DFT results

formula; symmetry; case; theory; strain-induced change in total energy [meV/atom]; applied uniaxial stress (σ > 0 for tension) [GPa]
orthorhombic tridymite (SiO₂); C222₁, orthorhombic; +2% uniaxial deformation along [001], cell otherwise fixed; Tersoff (force field); 1.145; 1.170